cubic MgSnF6 (magnesium tin fluoride) (#225) by r2SCAN -> density 3.49 g/cm³, energy above competing phases 12 meV/atom, cohesive energy 4.44 eV/atom
orthorhombic intermetallic FeBi2 (#58), non-spin-polarized by r2SCAN -> density 11.65 g/cm³, cohesive energy 2.58 eV/atom, states at Fermi level 0.136 per eV per atom
hexagonal KMgAs (potassium magnesium arsenide) (#194) by r2SCAN+rVV10 -> density 2.65 g/cm³, energy above competing phases 149 meV/atom, cohesive energy 2.64 eV/atom
cubic AsTe (#225) by r2SCAN+rVV10 -> density 6.63 g/cm³, energy above competing phases 125 meV/atom, cohesive energy 2.66 eV/atom, states at Fermi level 0.48 per eV per atom
cubic Cs3GaF6 (cesium gallium fluoride) (#225) by r2SCAN -> density 4.66 g/cm³, energy above competing phases 13 meV/atom, cohesive energy 4.05 eV/atom
hexagonal intermetallic WRh3 (#194) by r2SCAN -> density 14.56 g/cm³, energy above competing phases -47 meV/atom, cohesive energy 6.35 eV/atom, states at Fermi level 0.77 per eV per atom
cubic intermetallic YPd2Al (#225) by r2SCAN -> density 7.63 g/cm³, energy above competing phases 104 meV/atom, cohesive energy 4.84 eV/atom, states at Fermi level 0.48 per eV per atom
antiperovskite Ca3GeN by r2SCAN -> density 3.12 g/cm³, energy above competing phases -2 meV/atom, cohesive energy 3.85 eV/atom, states at Fermi level 0.59 per eV per atom
Au2HfAl (Fm-3m) by PBEsol -> density 14.23 g/cm³, states at Fermi level 0.28 per eV per atom
tetragonal Tl2HgGeTe4 (#121) by r2SCAN+rVV10 -> density 7.84 g/cm³, cohesive energy 2.68 eV/atom
rhombohedral YAgS2 (yttrium silver sulfide) (#160) by r2SCAN -> density 4.57 g/cm³, energy above competing phases 38 meV/atom, cohesive energy 4.75 eV/atom
tetragonal Ta4NiGe (tantalum nickel germanide) (#124) by r2SCAN -> density 14.67 g/cm³, energy above competing phases 45 meV/atom, cohesive energy 7.05 eV/atom, states at Fermi level 0.65 per eV per atom